Calculated properties

Crystal	Space group	System	Method	γ_surf [J/m2]
CsPt2P2	I4/mmm	(103) surface	r2SCAN+rVV10	0.46
monoclinic ThN2H2	P21/m	(10-1) face	r2SCAN+rVV10	0.54
NaCl-type CeP	-	(100) face	r2SCAN+rVV10	1.07
vacancy-ordered double perovskite Cs2SnCl6	Fm-3m	(111) surface	r2SCAN+rVV10	0.16
orthorhombic AuGa	Pnma	(100) face	r2SCAN	0.92
tetragonal KIr2B2	I4/mmm	(001) face, alternative termination	r2SCAN+rVV10	0.83
hexagonal YAuGe	P63mc	(10-10) face	PBE	1.33
orthorhombic CsPaO3	Cmmm	(110) face	r2SCAN+rVV10	0.65